First-principles data

| Formula | Case | Theory | Remark | Thermodynamic threshold (T = 0 K) [eV] |
|---|---|---|---|---|
| gas-phase ion-pair formation e⁻ + AlMe2(iPr) → AlMe2⁺ + iPr⁻ + e⁻ | - | B2GP-PLYP-D3(BJ)//ωB97X-D3(BJ) | not checked against measurements | 9.45 |
| reaction HCOOH(g) + e⁻ → HOCH(g) + O⁻(g) | parent molecule: formic acid | PBE0-D3(BJ)//ωB97X-D3(BJ) | not checked against measurements | 6.28 |
| dipolar dissociation (DD) channel e⁻ + MoCl<sub>5</sub>(NCO) → Cl⁻ + [MoCl<sub>4</sub>(NCO)]⁺ + e⁻ (gas phase) | - | r2SCAN-D4//ωB97X-D3(BJ) | not checked against measurements | 6.80 |
| gas-phase dissociative electron attachment e⁻ + MoCp(CO)3 → Mo(CO)3 + Cp⁻ | - | PBE0-D3(BJ)//ωB97X-D3(BJ) | not checked against measurements | 2.09 |
| reaction PH(SiH<sub>3</sub>)(g) + e⁻ → P(SiH<sub>3</sub>)(g) + H⁻(g) | - | ωB97M-V//ωB97X-D3(BJ) | not checked against measurements | 2.51 |
| the gas-phase dissociative ionization e⁻ + AlMe(PH3) → Al(PH3)⁺ + CH3 + 2 e⁻ | - | B2GP-PLYP-D3(BJ)//ωB97X-D3(BJ) | not checked against measurements | 8.09 |
| NbCl<sub>5</sub>⁻ + NH<sub>3</sub>⁺ ion-pair channel of gas-phase NbCl<sub>5</sub>(NH<sub>3</sub>) under electron impact | - | B2GP-PLYP-D3(BJ)//ωB97X-D3(BJ) | not checked against measurements | 8.08 |
| the gas-phase dissociative ionization e⁻ + PHF2 → PHF + F⁺ + 2 e⁻ | - | ωB97M-V//ωB97X-D3(BJ) | not checked against measurements | 22.67 |
| gas-phase dissociative electron attachment e⁻ + Si(O)MeF → SiMeF⁻ + O | - | r2SCAN-D4//ωB97X-D3(BJ) | not checked against measurements | 5.81 |
| gas-phase dissociative ionization e⁻ + Sn(iPr)(NMe2)3 → Sn(NMe2)3⁺ + iPr + 2 e⁻ | - | r2SCAN-D4//ωB97X-D3(BJ) | not checked against measurements | 8.33 |
| gas-phase dissociative ionization e⁻ + ZnCl(hfac) → ZnCl + hfac⁺ (rearranged) + 2 e⁻ | hfac: hexafluoroacetylacetonato | B2GP-PLYP-D3(BJ)//ωB97X-D3(BJ) | not checked against measurements | 14.40 |
| O atom elimination from OsO<sub>2</sub> upon gas-phase electron capture to leave the OsO⁻ anion | - | CCSD(T)//ωB97X-D3(BJ) | not checked against measurements; some of this molecule's thresholds have a large triples correction | 4.42 |
| gas-phase dissociative ionization e⁻ + Bi(vinyl)2 → Bi(vinyl)⁺ + C2H3 + 2 e⁻ | - | PBE0-D3(BJ)//ωB97X-D3(BJ) | not checked against measurements | 9.66 |
| gas-phase dissociative electron attachment e⁻ + ZnCl(hfac) → ZnCl⁻ + hfac | hfac: hexafluoroacetylacetonato | B2GP-PLYP-D3(BJ)//ωB97X-D3(BJ) | not checked against measurements | 2.34 |
| the gas-phase ion-pair formation e⁻ + BMe2(OEt) → BMe2⁺ + OEt⁻ + e⁻ | - | ωB97M-V//ωB97X-D3(BJ) | not checked against measurements | 10.15 |
| the gas-phase ion-pair formation e⁻ + GeHF3 → GeF3⁺ + H⁻ + e⁻ | - | B2GP-PLYP-D3(BJ)//ωB97X-D3(BJ) | not checked against measurements | 13.15 |
| the gas-phase dissociative ionization e⁻ + TaO(NH2)3 → Ta(NH2)3⁺ + O + 2 e⁻ | - | r2SCAN-D4//ωB97X-D3(BJ) | not checked against measurements | 13.98 |
| the gas-phase ion-pair formation e⁻ + ZrH(NHMe)3 → ZrH(NHMe)2⁺ + NHMe⁻ + e⁻ | - | ωB97M-V//ωB97X-D3(BJ) | not checked against measurements | 9.60 |
| the gas-phase dissociative ionization e⁻ + AlMe2(dmae) → AlMe(dmae)⁺ + CH3 + 2 e⁻ | dmae: 2-dimethylaminoethoxo | B2GP-PLYP-D3(BJ)//ωB97X-D3(BJ) | not checked against measurements | 8.45 |
| the gas-phase dissociative ionization e⁻ + GeCl2(NH3) → GeCl2 + NH3⁺ + 2 e⁻ | - | CCSD(T)//ωB97X-D3(BJ) | not checked against measurements | 10.97 |
| gas-phase dissociative electron attachment e⁻ + PMe2(NCO) → PMe2⁻ + NCO | - | ωB97M-V//ωB97X-D3(BJ) | not checked against measurements | 3.31 |
| gas-phase dissociative electron attachment e⁻ + Ru(chd)(CO)3 → Ru(chd)(CO)2⁻ + CO | chd: 1,3-cyclohexadiene | ωB97M-V//ωB97X-D3(BJ) | not checked against measurements | 0.49 |
| gas-phase dissociative ionization e⁻ + SiMe(CF3) → SiMe⁺ + CF3 + 2 e⁻ | - | r2SCAN-D4//ωB97X-D3(BJ) | not checked against measurements | 10.05 |
| gas-phase dissociative ionization e⁻ + Nb(NtBu)Cl → Nb(NtBu) + Cl⁺ + 2 e⁻ | - | ωB97M-V//ωB97X-D3(BJ) | not checked against measurements | 17.78 |